{"formula": "bare monoclinic HfO2(-111)", "case": "one impact of a neutral 75 eV Ar atom, incident along the normal, aimed at a point 0.1 Å from the highest Hf atom, on a line that passes 1.69 Å from O at the top and 0.10 Å from Hf 0.9 Å below the top, slab at 0 K", "xc": "r2SCAN molecular dynamics", "remark": "not checked against measurements; the pseudopotentials make the closest collision's repulsion too high; one trajectory, not a mean", "kinetic energy Ek of Ar after scattering from the surface [eV]": 32.17, "E_f/Ei of the scattered Ar [%]": 42.9, "angle between the outgoing direction of the reflected Ar and the surface normal [deg]": 9, "lab-frame scattering angle of reflected Ar w.r.t. its incident direction [deg]": 171}